Formula & Symmetry & System & Method & Remark & Result \\
\hline
Sr3Pt4Ge2 & C2/m & - & HSE & - & density of states within about 0.2 eV of the Fermi level 0.338 states/eV per atom \\
ScBiSb$_{2}$S$_{3}$Te$_{3}$ & #6 & - & r²SCAN+D3(BJ) & - & volume 29 Å³/atom \\
CaBi$_{2}$ZrO$_{6}$ & #146 & neutral Zr antisite on the Bi site (site 2 of 2), 30-atom supercell & GGA-PBEsol & doubtful: differences from other cells or methods may come from unequal k-meshes, smearings or other settings & largest spin moment on one atom 0.187 μB \\
HfS3 & P21/m & Sb substituting for S (site 3 of 3), 1 in 24 & GGA-PBEsol & doubtful: it includes the strain energy of another functional's geometry & substitution energy 3.8 eV \\
Ba$_{7}$Sb$_{4}$O & #12 & neutral Sb vacancy (8-fold site), 36-atom supercell & r²SCAN & - & computed widest gap near the Fermi level 0.531 eV; computed gap between filled and empty levels 0.000 eV \\
Sn2Ge3Te5 & Cm & neutral Te interstitial, 40-atom cell, from the pure elements & r²SCAN & - & formation energy 2.6 eV \\
(110) alpha-iron disilicide surface & - & film thickness 9.5 Å & LDA & - & density of states within about 0.2 eV of the Fermi level 0.513 states/eV per atom \\
ZrAuAl2 & Cmcm & (001) surface, 13.4 Å film & AM05 & doubtful: it includes the strain energy of another functional's geometry & surface energy 1.9 J/m2 \\
calcium titanate & #148 & substitutional F impurity at the O site, 1 in every 24 substituted & HISS & - & computed gap between filled and empty levels 3.180 eV; net spin moment of the cell 1 μB; largest spin moment on one atom 0.749 μB \\
NaAlSe$_{2}$ & #12 & neutral Al vacancy, 32-atom supercell & DD-PBE0 & - & computed widest gap near the Fermi level 1.885 eV; computed gap between filled and empty levels 1.713 eV; net spin moment of the cell 1 μB; largest spin moment on one atom 0.237 μB \\
Ta$_{5}$VPt$_{2}$ & #115 & substitutional Ni impurity at the Pt site, 1 in every 8 substituted & r²SCAN & - & density of states within about 0.4 eV of the Fermi level 0.840 states/eV per atom; spin polarisation near the Fermi level 13.38 %; net spin moment of the cell 4.662 μB; largest spin moment on one atom 1.179 μB \\
Ca$_{5}$Zn$_{2}$Sb & #69 & neutral Ca vacancy (14-fold site), 32-atom simulation cell, with respect to the elemental phases & r²SCAN+SOC & doubtful: it includes the strain energy of another functional's geometry & formation energy 0.8 eV \\